compound  space group  case  theory  computed band gap [eV]  observed
hcp Pd  P63/mmc  +4.5% shear strain between [1-100] and [0001]  DFT (r2SCAN)  0.0  unstrained Pd (Fm-3m): band gap 0 eV (a metal, no gap)